DFT results

Task: estimate the r2SCAN + Boltzmann transport with a constant relaxation time result for Mg2Ir5SiB2 (space group P4/mbm) (r2SCAN structure) (remark: this method missed its lab check on Hall coefficients for a constant mean free path; the mean Hall coefficient's sign depends on the scattering that is assumed; so anisotropic that a polycrystal's value can lie far from the mean).
Answer: ordinary RH at 295 K (H ∥ a, low-field limit, negative if electron-like) 3.50 ×10⁻¹⁰ m³/C, weak-field ordinary Hall constant at 295 K for a c-axis field (positive if hole-like) 2.23 ×10⁻¹⁰ m³/C and ordinary Hall effect (OHE) coefficient averaged over orientations at 295 K (weak field, negative for electrons) 3.08 ×10⁻¹⁰ m³/C

Q: What does r2SCAN + Boltzmann transport with a constant mean free path give for orthorhombic SrSn4 (space group Cmcm, no. 63) (relaxed using the r2SCAN functional, a the shortest axis and b the longest) (remark: this method missed its lab check; the bands' parts of the mean Hall coefficient nearly cancel, so unequal scattering could change even its sign)?
A: The ordinary RH at 295 K (H ∥ a, low-field limit, negative if electron-like) is 0.569 ×10⁻¹⁰ m³/C, the ordinary Hall coefficient for B ∥ b and ωcτ ≪ 1 at 295 K (RH < 0 for electrons) is 2.28 ×10⁻¹⁰ m³/C, the weak-field ordinary Hall constant at 295 K for a c-axis field (positive if hole-like) is -0.236 ×10⁻¹⁰ m³/C and the ordinary Hall effect (OHE) coefficient averaged over orientations at 295 K (weak field, negative for electrons) is 0.870 ×10⁻¹⁰ m³/C.

Task: estimate the LAK + Boltzmann transport with a constant relaxation time result for antiperovskite La3PbC (r2SCAN-relaxed structure) (remark: the same calculation in r2SCAN missed its lab check on Hall coefficients for a constant mean free path).
Answer: ordinary low-field Hall coefficient RH at 295 K (negative for electrons) -7.74 ×10⁻¹⁰ m³/C

Task: estimate the r2SCAN + Boltzmann transport with a constant relaxation time result for L10 PtZn (r2SCAN-relaxed structure) (remark: this method missed its lab check on Hall coefficients for a constant mean free path).
Answer: ordinary RH at 295 K (H ∥ a, low-field limit, negative if electron-like) -0.176 ×10⁻¹⁰ m³/C, weak-field ordinary Hall constant at 295 K for a c-axis field (positive if hole-like) 1.61 ×10⁻¹⁰ m³/C and ordinary Hall effect (OHE) coefficient averaged over orientations at 295 K (weak field, negative for electrons) 0.419 ×10⁻¹⁰ m³/C

Q: What does PBEsol + Boltzmann transport with a constant relaxation time give for Sr2Cu2O5 (space group Pbam) (r2SCAN structure, axes c < a < b) (remark: the same calculation in r2SCAN missed its lab check on Hall coefficients for a constant mean free path; it has a gap, or nearly one, in some functional, so may be no metal; the mean Hall coefficient's sign depends on the scattering that is assumed; so anisotropic that a polycrystal's value can lie far from the mean)?
A: The ordinary RH at 295 K (H ∥ a, low-field limit, negative if electron-like) is -15.7 ×10⁻¹⁰ m³/C, the ordinary Hall coefficient for B ∥ b and ωcτ ≪ 1 at 295 K (RH < 0 for electrons) is -11.7 ×10⁻¹⁰ m³/C, the weak-field ordinary Hall constant at 295 K for a c-axis field (positive if hole-like) is 17.2 ×10⁻¹⁰ m³/C and the ordinary Hall effect (OHE) coefficient averaged over orientations at 295 K (weak field, negative for electrons) is -3.39 ×10⁻¹⁰ m³/C.

Task: estimate the LAK + Boltzmann transport with a constant mean free path result for hexagonal barium disilicide (space group P6/mmm, no. 191) (r2SCAN-relaxed structure) (remark: the same calculation in r2SCAN missed its lab check; the lattice has imaginary phonons at 295 K in one or more functionals; so anisotropic that a polycrystal's value can lie far from the mean).
Answer: ordinary RH at 295 K (H ∥ a, low-field limit, negative if electron-like) -1.02 ×10⁻¹⁰ m³/C, weak-field ordinary Hall constant at 295 K for a c-axis field (positive if hole-like) -1.54 ×10⁻¹⁰ m³/C and ordinary Hall effect (OHE) coefficient averaged over orientations at 295 K (weak field, negative for electrons) -1.20 ×10⁻¹⁰ m³/C

Q: What does LAK + Boltzmann transport with a constant relaxation time give for tetragonal LaIr4B4 (space group P42/n, no. 86) (r2SCAN-relaxed structure) (remark: the same calculation in r2SCAN missed its lab check on Hall coefficients for a constant mean free path; so anisotropic that a polycrystal's value can lie far from the mean)?
A: The ordinary RH at 295 K (H ∥ a, low-field limit, negative if electron-like) is 4.44 ×10⁻¹⁰ m³/C, the weak-field ordinary Hall constant at 295 K for a c-axis field (positive if hole-like) is -27.1 ×10⁻¹⁰ m³/C and the ordinary Hall effect (OHE) coefficient averaged over orientations at 295 K (weak field, negative for electrons) is -6.08 ×10⁻¹⁰ m³/C.

Task: estimate the r2SCAN + Boltzmann transport with a constant relaxation time result for orthorhombic YCoAl2 (space group Cmcm, no. 63) (relaxed using the r2SCAN functional, a the shortest axis and b the longest) (remark: this method missed its lab check on Hall coefficients for a constant mean free path).
Answer: ordinary RH at 295 K (H ∥ a, low-field limit, negative if electron-like) -1.78 ×10⁻¹⁰ m³/C, ordinary Hall coefficient for B ∥ b and ωcτ ≪ 1 at 295 K (RH < 0 for electrons) 2.38 ×10⁻¹⁰ m³/C, weak-field ordinary Hall constant at 295 K for a c-axis field (positive if hole-like) -1.35 ×10⁻¹⁰ m³/C and ordinary Hall effect (OHE) coefficient averaged over orientations at 295 K (weak field, negative for electrons) -0.250 ×10⁻¹⁰ m³/C

Q: What does PBEsol + Boltzmann transport with a constant relaxation time give for Ni2AuSn4 (space group R-3m) (r2SCAN structure) (remark: the same calculation in r2SCAN missed its lab check on Hall coefficients for a constant mean free path; the mean Hall coefficient's sign depends on the scattering that is assumed; so anisotropic that a polycrystal's value can lie far from the mean)?
A: The ordinary RH at 295 K (H ∥ a, low-field limit, negative if electron-like) is 1.19 ×10⁻¹⁰ m³/C, the weak-field ordinary Hall constant at 295 K for a c-axis field (positive if hole-like) is 0.350 ×10⁻¹⁰ m³/C and the ordinary Hall effect (OHE) coefficient averaged over orientations at 295 K (weak field, negative for electrons) is 0.908 ×10⁻¹⁰ m³/C.

Task: estimate the PBEsol + Boltzmann transport with a constant mean free path result for hexagonal Ba5Al5Pb (space group P-6m2, no. 187) (r2SCAN-relaxed structure) (remark: the same calculation in r2SCAN missed its lab check).
Answer: ordinary RH at 295 K (H ∥ a, low-field limit, negative if electron-like) 14.8 ×10⁻¹⁰ m³/C, weak-field ordinary Hall constant at 295 K for a c-axis field (positive if hole-like) 5.41 ×10⁻¹⁰ m³/C and ordinary Hall effect (OHE) coefficient averaged over orientations at 295 K (weak field, negative for electrons) 11.7 ×10⁻¹⁰ m³/C

Task: estimate the r2SCAN + SOC + Boltzmann transport with a constant mean free path result for hexagonal ZrOsGe (space group P-62m, no. 189) (r2SCAN-relaxed structure) (remark: the same calculation in r2SCAN missed its lab check; a component's sign depends on the scattering that is assumed; so anisotropic that a polycrystal's value can lie far from the mean).
Answer: ordinary RH at 295 K (H ∥ a, low-field limit, negative if electron-like) -1.29 ×10⁻¹⁰ m³/C, weak-field ordinary Hall constant at 295 K for a c-axis field (positive if hole-like) -9.52 ×10⁻¹⁰ m³/C and ordinary Hall effect (OHE) coefficient averaged over orientations at 295 K (weak field, negative for electrons) -4.04 ×10⁻¹⁰ m³/C

Q: What does PBEsol + Boltzmann transport with a constant mean free path give for SnP (space group I4mm) (r2SCAN structure) (remark: the same calculation in r2SCAN missed its lab check; so anisotropic that a polycrystal's value can lie far from the mean)?
A: The ordinary RH at 295 K (H ∥ a, low-field limit, negative if electron-like) is -3.12 ×10⁻¹⁰ m³/C, the weak-field ordinary Hall constant at 295 K for a c-axis field (positive if hole-like) is -2.72 ×10⁻¹⁰ m³/C and the ordinary Hall effect (OHE) coefficient averaged over orientations at 295 K (weak field, negative for electrons) is -2.99 ×10⁻¹⁰ m³/C.

Q: What does r2SCAN + SOC + Boltzmann transport with a constant mean free path give for shandite-type Rh3In2S2 (r2SCAN-relaxed structure) (remark: the same calculation in r2SCAN missed its lab check)?
A: The ordinary RH at 295 K (H ∥ a, low-field limit, negative if electron-like) is 4.18 ×10⁻¹⁰ m³/C, the weak-field ordinary Hall constant at 295 K for a c-axis field (positive if hole-like) is 7.14 ×10⁻¹⁰ m³/C and the ordinary Hall effect (OHE) coefficient averaged over orientations at 295 K (weak field, negative for electrons) is 5.17 ×10⁻¹⁰ m³/C.

Q: What does LAK + Boltzmann transport with a constant relaxation time give for L10 VRh (r2SCAN-relaxed structure) (remark: the same calculation in r2SCAN missed its lab check on Hall coefficients for a constant mean free path; the lattice has imaginary phonons at 295 K in one or more functionals)?
A: The ordinary RH at 295 K (H ∥ a, low-field limit, negative if electron-like) is 1.45 ×10⁻¹⁰ m³/C, the weak-field ordinary Hall constant at 295 K for a c-axis field (positive if hole-like) is 1.22 ×10⁻¹⁰ m³/C and the ordinary Hall effect (OHE) coefficient averaged over orientations at 295 K (weak field, negative for electrons) is 1.37 ×10⁻¹⁰ m³/C.

Q: What does r2SCAN + Boltzmann transport with a constant relaxation time give for tetragonal NiGa5 (space group I4/mcm, no. 140) (r2SCAN-relaxed structure) (remark: this method missed its lab check on Hall coefficients for a constant mean free path; the mean Hall coefficient's sign depends on the scattering that is assumed; so anisotropic that a polycrystal's value can lie far from the mean)?
A: The ordinary RH at 295 K (H ∥ a, low-field limit, negative if electron-like) is 3.70 ×10⁻¹⁰ m³/C, the weak-field ordinary Hall constant at 295 K for a c-axis field (positive if hole-like) is 3.55 ×10⁻¹⁰ m³/C and the ordinary Hall effect (OHE) coefficient averaged over orientations at 295 K (weak field, negative for electrons) is 3.65 ×10⁻¹⁰ m³/C.

Q: What does LAK + Boltzmann transport with a constant mean free path give for hexagonal LaRh3 (space group P63/mmc, no. 194) (r2SCAN-relaxed structure) (remark: the same calculation in r2SCAN missed its lab check)?
A: The ordinary RH at 295 K (H ∥ a, low-field limit, negative if electron-like) is -2.34 ×10⁻¹⁰ m³/C, the weak-field ordinary Hall constant at 295 K for a c-axis field (positive if hole-like) is 2.65 ×10⁻¹⁰ m³/C and the ordinary Hall effect (OHE) coefficient averaged over orientations at 295 K (weak field, negative for electrons) is -0.676 ×10⁻¹⁰ m³/C.